Task: estimate the r²SCAN+rVV10 shifted to the HSE06 gap result for MgHPO3·6H2O (R3, rhombohedral).
Answer: ordinary refractive index at 589 nm 1.50 and refractive index for 589 nm light polarised parallel to the c-axis 1.49

Task: estimate the r2SCAN meta-GGA result for Y2AuAl (P4/mmm, tetragonal).
Answer: g(EF) 0.64 per eV per atom

Task: estimate the r2SCAN meta-GGA result for YCu2Al (P63/mmc).
Answer: shear modulus 42.7 GPa, Young modulus 110 GPa, transverse contraction ratio 0.29, crystallographic density Dx 5.83 g/cc, bulk modulus (K) 82.8 GPa and universal elastic anisotropy index 0.82

Task: estimate the r²SCAN+rVV10 result for Cs6PdBi2 (R-3m, rhombohedral).
Answer: nearest-neighbour Pd–Bi distance 2.77 Å, nearest-neighbour Cs–Bi distance 3.75 Å and nearest-neighbour Cs–Pd distance 3.84 Å

Task: estimate the r²SCAN+rVV10 result for LiScPaSe4 (Imma, orthorhombic).
Answer: enthalpy of formation -1.7 eV atom⁻¹

Task: estimate the r2SCAN meta-GGA result for RbUO3Cl (P21/m).
Answer: electron effective mass 23.00 m_0

Task: estimate the r²SCAN+rVV10 result for Cs3Sb2I6Cl3 (P-3m1, trigonal).
Answer: average volume of cesium atoms by Bader partitioning 41.2 Å³, average volume of antimony atoms by Bader partitioning 21.6 Å³, average volume of iodine atoms by Bader partitioning 49.0 Å³ and average volume of chlorine atoms by Bader partitioning 34.8 Å³

Task: estimate the r2SCAN meta-GGA result for Pd3Sn2Ge (P21/m, monoclinic).
Answer: CIE 1976 lightness 84, a* (CIELAB colour) -1, yellowness (b*) 5 and colour coordinate C* (CIELAB) 5